Calculations on TiWAl6 (C2/m) with DFT (PBEsol) yield a formation energy per atom of -0.3 eV/atom.
Calculations on orthorhombic Mn2PdAu3 (Cmmm) with r2SCAN meta-GGA (remark: doubtful: it includes the strain energy of another functional's geometry) yield a formation energy per atom of -0.3 eV/atom.
With HSE06 hybrid DFT, we obtain for tetragonal FeSn4 (P4/mcc) (remark: doubtful: it includes the strain energy of another functional's geometry) a formation energy per atom of 0.3 eV/atom.
Calculations on triclinic C6H5BrN2 (P-1) with DFT-LDA (remark: doubtful: it includes the strain energy of another functional's geometry) yield a formation energy per atom of -0.1 eV/atom.
Calculations on orthorhombic Cu4MnNiGe2S8 (Amm2) with DFT (PBEsol) yield a formation energy per atom of -0.4 eV/atom.
Calculations on TaNi7 (P-6m2) with HSE06 hybrid DFT (remark: doubtful: a missing or small moment may come from starting with too little spin, or none) yield a formation energy per atom of 0.0 eV/atom.
With SevenNet-0+D3(BJ) (machine-learned potential), we obtain for monoclinic C5H4F2OS2 (C2/c) a formation energy per atom of -0.5 eV/atom.
Calculations on orthorhombic Ti2Nb2FeAl7 (Imm2) with DFT (PBEsol) yield a formation energy per atom of -0.4 eV/atom.
Calculations on monoclinic Sc2AlN3 (Cm) with MACE-MPA-0 (machine-learned potential) yield a formation energy per atom of -1.6 eV/atom.
Calculations on cubic Ba4AsTe3 (Pm-3m) with WC yield a formation energy per atom of -1.5 eV/atom.
Calculations on trigonal Ga7Bi2 (P-31m) with DFT (PBEsol) yield a formation energy per atom of 0.1 eV/atom.
Calculations on La2Rh3Al (R-3m) with r2SCAN meta-GGA yield a formation energy per atom of -0.9 eV/atom.